First-principles data

Q: What does DFT (r2SCAN) give for K2HgSiSe4 [I-42m] (+2.4% uniaxial strain along [001])?
A: The mean strain normal to the load axis is -0.422 %.

Task: estimate the DFT (r2SCAN) result for Pd2Ni intermetallic [I4/mmm, No. 139] (uniaxial strain ∥ [001]: +3%).
Answer: mean strain normal to the load axis -1.172 %

Q: What does rev-vdW-DF2 give for 3R-tungsten disulfide (uniaxial strain ∥ [1-100]: +2.4%)?
A: The mean strain normal to the load axis is -0.529 %.

Task: estimate the DFT (r2SCAN) result for Al5N2P2Sb [R3m, No. 160] (uniaxial strain ∥ [11-20]: +0.75%).
Answer: mean strain normal to the load axis -0.251 %

Q: What does DFT (r2SCAN) give for AlGa2NP2 [I-4m2, No. 119] (uniaxial strain ∥ [001]: +3%)?
A: The mean strain normal to the load axis is -0.918 %.

Q: What does DFT (r2SCAN) give for Ag2HgSnS4 (silver mercury tin sulfide) [I-42m, No. 121] (uniaxial strain ∥ [001]: -1%)?
A: The mean strain normal to the load axis is 0.428 %.

Q: What does r2SCAN+rVV10 give for silicon carbide (SiC) [P-6m2, No. 187] (uniaxial strain ∥ [11-20]: -1%)?
A: The mean strain normal to the load axis is 0.178 %.

Q: What does DFT (r2SCAN) give for Sc2HfInC (scandium hafnium indium carbide) [P4/mmm, No. 123] (uniaxial strain ∥ [110]: +1%)?
A: The mean strain normal to the load axis is -0.174 %.